When F on O's site next to Y on Hf's site in monoclinic HfO2 in P21/c (charge 0, on the O site with 3 Hf at 2.04 to 2.14 Å, atom: Hf with 6 O at 2.04 to 2.22 Å and 1 F at 2.11 Å, 2.1 Å from the defect) is calculated with r2SCAN, the ground-state q<sub>Bader</sub>(Hf) is 2.65 e and the Bader charge difference Δq of Hf (defective minus pristine crystal) is 0.00 e.